First-principles data

## Ru (No. 194), Ir replacing Ru at the I2 fault, (0001) plane,
DFT (r2SCAN) results
remark: this method missed its lab check
Δγ per 1% of sites (dilute random solution estimate): -4.3 mJ/m²

## Ir (No. 225), substitutional Sb solute on the Ir site at a coherent (111) twin boundary
DFT (r2SCAN) results
remark: this method missed its lab check
Δγ per 1% of sites (dilute random solution estimate): -5.4 mJ/m²